DFT results

tetragonal BaO₂ (space group I4/mmm, no. 139) by an optimally tuned hybrid (PBE-based) → tuned share of exact exchange at short range 34.6 %, spread of the Wannier function that it's tuned on 1.81 Å²
ordered inverse spinel MgGa₂O₄ (space group P4₁22, no. 91) by DFT-r2SCAN → volume 10.1 Å³/atom
C1 Sn1 Y3 (space group Pm3̄m, no. 221) by r²SCAN+rVV10 → magnetic moment 0.00 μB/atom
Cu1 Ga4 Pt1 (space group P4/mmm, no. 123) by DFT-r2SCAN → resistivity at 300 K of a square wire 8 nm wide in r2SCAN 20.6 μΩ cm
Ca2 Cd1 Sb2 (space group Pnma, no. 62) by Boltzmann equation in r²SCAN+rVV10 → share of the lattice thermal conductivity that is tunnelling between modes at 300 K by the Boltzmann equation in r2SCAN 22.00 %, ratio of the best direction's lattice thermal conductivity to the worst's at 300 K by the Boltzmann equation in r2SCAN 1.69, lattice thermal conductivity in its worst direction at 300 K by the Boltzmann equation in r2SCAN 0.57 W/(m K), mean width of the phonons, as a share of their frequency, at 300 K by the Boltzmann equation in r2SCAN 6.00 %, mean lattice thermal conductivity at 300 K by the Boltzmann equation in r2SCAN 0.73 W/(m K)
LaPdSiH (space group P4/nmm) by DFT-r2SCAN → free path beyond which half of the heat is carried at 300 K by the Boltzmann equation in r2SCAN 41.7 nm, share of the heat-carrying phonons' scattering that is by four-phonon collisions at 300 K by the Boltzmann equation in r2SCAN 19.9 %
monticellite (CaMgSiO₄) (space group Pnma, no. 62) by Boltzmann equation in r²SCAN → share of the lattice thermal conductivity that is tunnelling between modes at 300 K by the Boltzmann equation in r2SCAN 6.24 %, ratio of the best direction's lattice thermal conductivity to the worst's at 300 K by the Boltzmann equation in r2SCAN 1.52, lattice thermal conductivity in its worst direction at 300 K by the Boltzmann equation in r2SCAN 5.08 W/(m K), mean width of the phonons, as a share of their frequency, at 300 K by the Boltzmann equation in r2SCAN 1.54 %, mean lattice thermal conductivity in r2SCAN at 300 K 6.81 W/(m K) [measured: thermal conductivity 3.18 W/(m K) (monticellite, 298 K)]
Al1 Tc1 V1 (space group I4mm, no. 107) by DFT-r2SCAN → volume 14.1 Å³/atom
Ni4 O9 P2 (space group P2₁/c, no. 14) by r²SCAN+U → free path beyond which half of the heat is carried at 300 K by the Boltzmann equation in r2SCAN+U 32.3 nm, share of the heat-carrying phonons' scattering that is by four-phonon collisions at 300 K by the Boltzmann equation in r2SCAN+U 7.2 %
Fe8Al2Si (space group C2/m), (010) surface by DFT-r2SCAN → surface energy 2.15 J/m2
Al1 Cu2 Ga1 Te4 (space group I4̄, no. 82), temperature: 300 by DFT-r2SCAN → lattice thermal conductivity in its best direction at 300 K by the Boltzmann equation in r2SCAN 11.15 W/(m K), mean lattice thermal conductivity with one isotope of each element at 300 K by the Boltzmann equation in r2SCAN 11.33 W/(m K), share of the heat-carrying phonons' scattering that is by four-phonon collisions at 300 K by the Boltzmann equation in r2SCAN 15.5 %, free path beyond which half of the heat is carried at 300 K by the Boltzmann equation in r2SCAN 221.7 nm, lattice thermal conductivity along a at 300 K by the Boltzmann equation in r2SCAN 11.15 W/(m K), lattice thermal conductivity along b at 300 K by the Boltzmann equation in r2SCAN 11.15 W/(m K)
Cu1 Nb1 Si1 (space group P4/nmm, no. 129) by DFT-r2SCAN → product of λ and the phonons' mean square energy in r2SCAN, with any correction for spin-orbit coupling 88 meV², logarithmic mean energy of the phonons that couple 22.1 meV